Calculated properties

Crystal & Symmetry & Theory & Density of states within about 0.2 eV of the Fermi level [states/eV per atom] \\
\hline
LaScSb & I4/mmm, No. 139 & r2SCAN & 1.288 \\